Computed values

rutile TiO2 with 1 Mg for Ti and 1 O vacancy in 8 formula units, lowest arrangement found, (110) film at 0% biaxial strain, space group Cm, the ideal rutile cell's axes a ≤ b by PBEsol on r2SCAN+rVV10 geometries (remark: not checked against measurements; for one orientation of the dopants) -> mean Born effective charge of O along a -2.72 e, mean Born effective charge of O along b -2.72 e, mean Born effective charge of O along c -3.15 e
RP-type layered perovskite Ca$_2$TiO$_4$, (001) epilayer with 0% biaxial strain, Pbca structure, axes follow the ideal RP unit cell, labeled so that a ≤ b by PBEsol on r2SCAN+rVV10 geometries (remark: not checked against measurements) -> mean Born effective charge of O along a -2.86 e, mean Born effective charge of O along b -2.86 e, mean Born effective charge of O along c -2.65 e
BaTiO$_3$ (perovskite, 8 f.u.) with 1 N-for-O and 1 F-for-O substitutions, stress-free monoclinic Cm phase, most stable ordering found, pseudocubic frame with a ≤ b ≤ c by PBEsol on r2SCAN+rVV10 geometries (remark: not checked against measurements) -> mean Born effective charge of O along a -3.22 e, mean Born effective charge of O along b -3.22 e, mean Born effective charge of O along c -2.66 e, mean Born effective charge of N along a -1.98 e, mean Born effective charge of N along b -1.98 e, mean Born effective charge of N along c -6.09 e
KTaO$_3$ with the perovskite structure, (001) film at 0% biaxial strain, space group Pm-3m, pseudocubic axes a ≤ b by PBEsol on r2SCAN+rVV10 geometries (remark: not checked against measurements) -> mean Born effective charge of O along a -3.30 e, mean Born effective charge of O along b -3.30 e, mean Born effective charge of O along c -3.30 e
rutile-structured TiO$_2$ with Ti-site Ge substitution (1 in 8 f.u.), pseudomorphic (101) film on RuO$_2$, P$\bar{1}$ phase, ideal rutile frame by PBEsol on r2SCAN+rVV10 geometries (remark: not checked against measurements) -> mean Born effective charge of O along a -3.05 e, mean Born effective charge of O along b -2.93 e, mean Born effective charge of O along c -3.55 e
a (101) superlattice of rutile TiO2 and SiO2, 2 and 2 cation planes in turn, stress-free, space group P21/c, the ideal rutile cell's axes by PBEsol on r2SCAN+rVV10 geometries (remark: not checked against measurements) -> mean Born effective charge of O along a -2.36 e, mean Born effective charge of O along b -2.48 e, mean Born effective charge of O along c -2.68 e
RP-type layered perovskite Sr$_2$TiO$_4$, I4/mmm phase under -1% (001) epitaxial strain, Ruddlesden-Popper aristotype axes chosen so that a ≤ b by PBEsol on r2SCAN+rVV10 geometries (remark: not checked against measurements) -> mean Born effective charge of O along a -2.98 e, mean Born effective charge of O along b -2.98 e, mean Born effective charge of O along c -2.61 e
rutile TiO$_2$ with 2 Al_Ti and 1 V_O per 16-f.u. cell, lowest-energy arrangement considered, +1% biaxial epitaxial strain, (110) film, space group Cm, No. 8, ideal rutile axes ordered a ≤ b by PBEsol on r2SCAN+rVV10 geometries (remark: not checked against measurements; the rutile cell can't hold a distortion that may lower it; for one orientation of the dopants) -> mean Born effective charge of O along a -2.72 e, mean Born effective charge of O along b -2.72 e, mean Born effective charge of O along c -3.37 e
PbTiO$_3$ with the perovskite structure, Amm2 phase, (001) film biaxially strained by 0%, pseudocubic setting with a ≤ b by PBEsol on r2SCAN+rVV10 geometries (remark: not checked against measurements) -> mean Born effective charge of O along a -3.21 e, mean Born effective charge of O along b -3.21 e, mean Born effective charge of O along c -3.41 e
YAlO$_3$ with the perovskite structure, space group Pnma, zero stress, pseudocubic axes with a ≤ b ≤ c by PBEsol on r2SCAN+rVV10 geometries (remark: not checked against measurements) -> mean Born effective charge of O along a -2.23 e, mean Born effective charge of O along b -2.30 e, mean Born effective charge of O along c -2.30 e
(001) SrTiO$_3$/CaZrO$_3$ perovskite SL, 1 and 1 cation planes in turn, stress-free, space group Pc, pseudocubic axes a ≤ b by PBEsol on r2SCAN+rVV10 geometries (remark: not checked against measurements) -> mean Born effective charge of O along a -2.81 e, mean Born effective charge of O along b -2.81 e, mean Born effective charge of O along c -2.86 e
SrSnO$_3$ with the perovskite structure, coherent (001) layer, biaxial misfit strain u$_m$ = 0%, Pnma phase, pseudo-cubic axes ordered a ≤ b by PBEsol on r2SCAN+rVV10 geometries (remark: not checked against measurements) -> mean Born effective charge of O along a -2.27 e, mean Born effective charge of O along b -2.26 e, mean Born effective charge of O along c -2.28 e
rutile-structured TiO$_2$ with Ti-site Hf substitution (1 in 8 f.u.), (110) thin film, 0% in-plane biaxial strain, C2/m structure, parent rutile axes a ≤ b by PBEsol on r2SCAN+rVV10 geometries (remark: not checked against measurements; for one orientation of the dopants) -> mean Born effective charge of O along a -3.00 e, mean Born effective charge of O along b -3.00 e, mean Born effective charge of O along c -3.67 e
rock-salt MgO with 12 Be for Mg in 16 formula units, lowest arrangement found, stress-free, space group I4132, pseudocubic axes a ≤ b ≤ c by PBEsol on r2SCAN+rVV10 geometries (remark: not checked against measurements; the rock-salt cell is probably only metastable; the structure is a saddle, not a minimum) -> mean Born effective charge of O along a -2.15 e, mean Born effective charge of O along b -2.15 e, mean Born effective charge of O along c -2.15 e
perovskite CaTiO3 with 6 Y for Ca and 6 Al for Ti in 8 formula units, one quasi-random cell, stress-free, space group Pm, pseudocubic axes a ≤ b ≤ c by PBEsol on r2SCAN+rVV10 geometries (remark: not checked against measurements) -> mean Born effective charge of O along a -2.41 e, mean Born effective charge of O along b -2.44 e, mean Born effective charge of O along c -2.39 e
RP-type layered perovskite Ca$_2$HfO$_4$, (001) epilayer with +2% biaxial strain, Pbca structure, axes follow the ideal RP unit cell, labeled so that a ≤ b by PBEsol on r2SCAN+rVV10 geometries (remark: not checked against measurements) -> mean Born effective charge of O along a -2.53 e, mean Born effective charge of O along b -2.53 e, mean Born effective charge of O along c -2.45 e
RP-type layered perovskite Ba$_3$Ti$_2$O$_7$, I4/mmm phase under -2% (001) epitaxial strain, Ruddlesden-Popper aristotype axes chosen so that a ≤ b by PBEsol on r2SCAN+rVV10 geometries (remark: not checked against measurements) -> mean Born effective charge of O along a -3.22 e, mean Born effective charge of O along b -3.22 e, mean Born effective charge of O along c -2.77 e
Ga-doped, O-deficient anatase TiO$_2$ (2 Ga_Ti + 1 V_O in 16 f.u.), most stable of the configurations tested, unstressed P2/m structure, axes as in ideal anatase with a ≤ b by PBEsol on r2SCAN+rVV10 geometries (remark: not checked against measurements; its symmetry isn't settled) -> mean Born effective charge of O along a -3.11 e, mean Born effective charge of O along b -2.91 e, mean Born effective charge of O along c -2.74 e
rutile-structured TiO$_2$ with 1 beryllium substituted for titanium and 2 interstitially incorporated hydrogen per 16 formula units, most stable ordering identified (P1), optimized at zero stress, undistorted rutile axes labeled so that a ≤ b by PBEsol on r2SCAN+rVV10 geometries (remark: not checked against measurements; the rutile cell is partly reconstructed; the rutile cell can't hold a distortion that may lower it) -> mean Born effective charge of O along a -2.85 e, mean Born effective charge of O along b -2.91 e, mean Born effective charge of O along c -3.44 e, mean Born effective charge of H along a 0.69 e, mean Born effective charge of H along b 0.78 e, mean Born effective charge of H along c 0.67 e
TiO$_2$ in the rutile structure with Ti partially replaced by Ga and Ta (4 and 4, respectively, in 8 formula units), lowest-energy config. found, stress = 0, SG P$\bar{4}$21m, ideal rutile axes a ≤ b by PBEsol on r2SCAN+rVV10 geometries (remark: not checked against measurements) -> mean Born effective charge of O along a -2.61 e, mean Born effective charge of O along b -2.61 e, mean Born effective charge of O along c -2.80 e
rutile TiO2 with 2 Y for Ti and 1 O vacancy in 16 formula units, lowest arrangement found, stress-free, space group P1, the ideal rutile cell's axes a ≤ b by PBEsol on r2SCAN+rVV10 geometries (remark: not checked against measurements; the rutile cell is partly reconstructed; the rutile cell can't hold a distortion that may lower it) -> mean Born effective charge of O along a -2.81 e, mean Born effective charge of O along b -2.79 e, mean Born effective charge of O along c -3.31 e
SmAlO$_3$ with the perovskite structure, space group Pnma, zero stress, pseudocubic axes with a ≤ b ≤ c by PBEsol on r2SCAN+rVV10 geometries (remark: not checked against measurements) -> mean Born effective charge of O along a -2.30 e, mean Born effective charge of O along b -2.38 e, mean Born effective charge of O along c -2.38 e
LaLuO$_3$ with the perovskite structure, space group Pnma, zero stress, pseudocubic axes with a ≤ b ≤ c by PBEsol on r2SCAN+rVV10 geometries (remark: not checked against measurements) -> mean Born effective charge of O along a -2.53 e, mean Born effective charge of O along b -2.71 e, mean Born effective charge of O along c -2.71 e
anatase cell of 16 TiO$_2$ units with magnesium replacing 1 of the titanium atoms and 2 H in the interstices, most favorable arrangement found, P1 symmetry, no external stress, a ≤ b in the ideal anatase frame by PBEsol on r2SCAN+rVV10 geometries (remark: not checked against measurements) -> mean Born effective charge of O along a -3.08 e, mean Born effective charge of O along b -3.09 e, mean Born effective charge of O along c -2.66 e, mean Born effective charge of H along a 0.57 e, mean Born effective charge of H along b 0.73 e, mean Born effective charge of H along c 0.44 e